Calculated properties

When NaCl-type neptunium monotelluride(110) (4.3 Å thick film) is calculated with r2SCAN+SOC, the average DOS within approximately ±0.2 eV of the Fermi level is 0.813 states/eV per atom, the maximum local spin moment is 4.264 μ_B and the largest magnitude of the atomic orbital moment μ_L is 1.528 μ_B.
We ran DFT-PBEsol on a neutral Se interstitial in In4Ga3Te6Se [P-1] (28-atom cell) and found that its average DOS within approximately ±0.4 eV of the Fermi level is 0.418 states/eV per atom.
We ran DFT-PBEsol on Mn substituting for Ag (5-fold site) in Ag2Mo2O7 [P-1] (1 in 8) and found that its energy of substitution is -1.51 eV.
When Ti3Si5Ge [C2] is calculated with DFT-HSE06, the atomic volume is 14.2 Å3/atom.
We ran DFT (LDA) on V2CS(11-20) [R-3m] (6.1 Å thick film) and found that its magnetization M is 0.17 μB per atom.
When a (110)-oriented slab of Pt3Pd2 (around 8 Å thick, {100} surface in the parent cubic setting) is calculated with HISS, the theoretical E_g is 0.00 eV.
We ran PBEsol+DMFT on a two-dimensional crystal of NbCo2Te3 [P21/m] (2L) and found that its theoretical E_g is 0.00 eV.
When an In-on-Mo substitution in molybdenum diphosphide (MoP2) [Cmc21] (site fraction 1/12) is calculated with DFT-HSE06, the energy of substitution is 4.90 eV.
We ran DFT-HSE06 on Sn substituting for As in Co4AsSb3 [Pmm2] (1 in 4) and found that its average DOS within approximately ±0.4 eV of the Fermi level is 0.484 states/eV per atom.
We ran BLYP on IrCo2Cu2Al5 [C2/m] (remark: doubtful: it includes the strain energy of another functional's geometry) and found that its formation energy from the elements is -0.46 eV atom⁻¹.
When RhPtNiAl3 [P4mm] is calculated with WC, the average DOS within approximately ±0.4 eV of the Fermi level is 0.392 states/eV per atom.
We ran WC on the (010) surface of HgZn2SSe2 [Cm] (8.0 Å film) and found that its theoretical E_g is 1.69 eV.
When NaBa3Ru2O9 [P63/mmc] is calculated with r2SCAN+rVV10 (remark: not the ground state), the maximum local spin moment is 1.358 μ_B.
We ran DFT-PBEsol on a Hf-on-Ta substitution (site 3 of 3) in Ta5W4Mo [P4/mmm] (site fraction 1/20) and found that its average DOS within approximately ±0.4 eV of the Fermi level is 0.776 states/eV per atom.
We ran DFT-PBEsol on Ti4CuTe8 [F-43m] and found that its formation energy from the elements is -0.61 eV atom⁻¹.
We ran r2SCAN+rVV10 on a neutral Mn monovacancy in manganese dioxide (MnO2) [Fd-3m] (24-atom supercell) (remark: not the ground state) and found that its M_tot per cell is 17 μ_B and its maximum local spin moment is 2.656 μ_B.